Simulation summary

GdPd₂Al (Pnma, #62)
functional: PBE+U
volume: 19.0 Å³/atom

ZrSbS₂ (Pmm2, #25)
functional: WC
remark: doubtful: it includes the strain energy of another functional's geometry
formation enthalpy: -0.82 eV atom⁻¹